Computed values

1. Cl at the symmetric Σ3 (111)[1-10] tilt GB in body-centered cubic Mo, occupying Mo lattice sites, 5.82 solutes per nm²: r2SCAN + Landauer transport (remark: this method missed its lab check on pure metals' clean boundaries; the solute changed the boundary's structure; may not be converged) change in specific resistance relative to the clean grain boundary 0.525 fΩ m², resistance–area product (RA) 1.31 fΩ m², average probability of electron reflection 61.4 %, areal Landauer conductance 0.4678 ×10¹⁵ S/m²
2. Ag_Al substitution at the Σ5 (210)[001] STGB in Cu3Au-type Al3Sc, 0.89 solutes per nm² of boundary: PBEsol + Landauer transport (remark: the same calculation in r2SCAN missed its lab check on pure metals' clean boundaries; may not be converged) change in specific resistance relative to the clean grain boundary 0.29 fΩ m², resistance–area product (RA) 1.77 fΩ m², average probability of electron reflection 50.7 %, areal Landauer conductance 0.2857 ×10¹⁵ S/m²
3. Cu-substituted Σ5 (310)[001] STGB (Al site) of CsCl-type NiAl, 3.86 solutes per nm² of boundary: PBEsol + Landauer transport (remark: the same calculation in r2SCAN missed its lab check on pure metals' clean boundaries; may not be converged) change in specific resistance relative to the clean grain boundary -0.007 fΩ m², resistance–area product (RA) 0.549 fΩ m², average probability of electron reflection 35.6 %, areal Landauer conductance 0.6481 ×10¹⁵ S/m²
4. N at the (21-31) twin boundary in hcp Ru, interstitial, 1.07 solute atoms per nm²: r2SCAN + Landauer transport (remark: this method missed its lab check on pure metals' clean boundaries; may not be converged) change in specific resistance relative to the clean grain boundary 0.041 fΩ m², resistance–area product (RA) 0.809 fΩ m², average probability of electron reflection 55.1 %, areal Landauer conductance 0.6814 ×10¹⁵ S/m²
5. Ni at the Σ3 (111)[1-10] symmetric tilt grain boundary in bcc W, interstitial, 1.44 solute atoms per nm²: LAK + Landauer transport (remark: the same calculation in r2SCAN missed its lab check on pure metals' clean boundaries; may not be converged) change in specific resistance relative to the clean grain boundary -0.24 fΩ m², resistance–area product (RA) 1.44 fΩ m², average probability of electron reflection 51.5 %, areal Landauer conductance 0.3575 ×10¹⁵ S/m²
6. C at the (221)[1-10] Σ9 STGB of fcc Ir, interstitial, 2.25 solute atoms/nm²: LAK + Landauer transport (remark: the same calculation in r2SCAN missed its lab check on pure metals' clean boundaries; may not be converged) change in specific resistance relative to the clean grain boundary 0.074 fΩ m², resistance–area product (RA) 0.748 fΩ m², average probability of electron reflection 59.0 %, areal Landauer conductance 0.7893 ×10¹⁵ S/m²
7. Co solute at the Σ13(320)[001] symmetric tilt grain boundary of fcc Cu, occupying Cu lattice sites, 4.34 solutes per nm²: LDA + Landauer transport (remark: the same calculation in r2SCAN missed its lab check on pure metals' clean boundaries; the solute hardly binds there; the solute's site lies off the boundary plane; the functionals differ widely on the added resistance; what a magnetic solute adds depends strongly on the functional; may not be converged) change in specific resistance relative to the clean grain boundary 0.29 fΩ m², resistance–area product (RA) 0.404 fΩ m², average probability of electron reflection 32.0 %, areal Landauer conductance 0.7932 ×10¹⁵ S/m²
8. fluorite CoSi2 Σ17 (1 -5 5)/(-7 -1 1) asymmetric 61.9° grain boundary doped with interstitial oxygen, rank 1 among 77 sites, lowest MLIP energy first, solute density 0.99 nm⁻²: LAK + Landauer transport (remark: the same calculation in r2SCAN missed its lab check on pure metals' clean boundaries; may depend on the cell's size; may not be converged) change in specific resistance relative to the clean grain boundary 0.1 fΩ m², resistance–area product (RA) 3.19 fΩ m², R̄ (incident from (1 -5 5) grain) 71.8 %, R̄ (incident from (-7 -1 1) grain) 71.4 %, areal Landauer conductance 0.2242 ×10¹⁵ S/m²
9. Mg substituting for Ru at the Σ3 (112)[1-10] symmetric tilt grain boundary in CsCl-type RuAl, 2.29 solute atoms per nm²: LAK + Landauer transport (remark: the same calculation in r2SCAN missed its lab check on pure metals' clean boundaries; the solute changed the boundary's structure; may not be converged) change in specific resistance relative to the clean grain boundary 0.532 fΩ m², resistance–area product (RA) 1.23 fΩ m², average probability of electron reflection 62.7 %, areal Landauer conductance 0.5099 ×10¹⁵ S/m²
10. Cu at the (221)[1-10] Σ9 STGB of fcc Rh, occupying Rh lattice sites, 1.15 solutes per nm²: PBEsol + Landauer transport (remark: the same calculation in r2SCAN missed its lab check on pure metals' clean boundaries; may not be converged) change in specific resistance relative to the clean grain boundary 0.047 fΩ m², resistance–area product (RA) 0.454 fΩ m², average probability of electron reflection 50.5 %, areal Landauer conductance 1.112 ×10¹⁵ S/m²
11. substitutional P on the Si site at the (112)[1-10] symmetric tilt grain boundary of C11b MoSi2, 1.22 solutes per nm² of boundary: LAK + Landauer transport (remark: the same calculation in r2SCAN missed its lab check on pure metals' clean boundaries; may not be converged; sensitive to the cell, as the crystal has few channels) change in specific resistance relative to the clean grain boundary -3.4 fΩ m², resistance–area product (RA) 13.0 fΩ m², average probability of electron reflection 60.2 %, areal Landauer conductance 0.04628 ×10¹⁵ S/m²
12. P in place of Ti at the (011) twin boundary in C54-phase TiSi2, 3.53 nm⁻² solute, setting a < b < c: LAK + Landauer transport (remark: the same calculation in r2SCAN missed its lab check on pure metals' clean boundaries; may not be converged) change in specific resistance relative to the clean grain boundary 1.22 fΩ m², resistance–area product (RA) 2.03 fΩ m², average probability of electron reflection 55.5 %, areal Landauer conductance 0.2735 ×10¹⁵ S/m²
13. Sn substituting for Al at the (101)[010] symmetric tilt grain boundary in θ-CuAl2, 4.34 solute atoms per nm²: LAK + Landauer transport (remark: the same calculation in r2SCAN missed its lab check on pure metals' clean boundaries; a lower structure of the clean boundary exists; may not be converged) change in specific resistance relative to the clean grain boundary 0.093 fΩ m², resistance–area product (RA) 0.770 fΩ m², average probability of electron reflection 42.4 %, areal Landauer conductance 0.5508 ×10¹⁵ S/m²
14. NiSi (MnP-type) (111) twin GB with N interstitials, 0.88 solutes per nm² of boundary: LAK + Landauer transport (remark: the same calculation in r2SCAN missed its lab check on pure metals' clean boundaries; may not be converged) change in specific resistance relative to the clean grain boundary -0.090 fΩ m², resistance–area product (RA) 1.54 fΩ m², average probability of electron reflection 48.2 %, areal Landauer conductance 0.3142 ×10¹⁵ S/m²